Simulation summary

a-InGaZnO (In:Ga:Zn = 4:2:3), Ga atom (bonded to 4 O; 2.64 Å from the defect) at interstitial H (charge -1; as a hydroxyl; nearest metals Ga at 2.3 Å, Zn at 2.5 Å, Zn at 2.5 Å, Zn at 2.5 Å and Ga at 2.6 Å) by LAK on r2SCAN geometries (remark: such values missed their lab check; a learned potential made the glass; it may ionize in a larger cell; metals trap two of the electrons, and in HSE06 such forms are almost never as stable as charge +1; the sign means little, as η is near 1) → quadrupole coupling C_Q of ⁷¹Ga 19.6 MHz
gas-phase reaction AlH2(NiPr2) → AlH2 + NiPr2 by a collision-limit estimate on CCSD(T)//PBE0-D3(BJ) (remark: not checked against measurements) → log10 of an upper bound on the high-pressure rate constant in s⁻¹ (200 °C) -24.1, log10 of an upper bound on the high-pressure rate constant in s⁻¹ (300 °C) -16.6, log10 of an upper bound on the high-pressure rate constant in s⁻¹ (400 °C) -11.3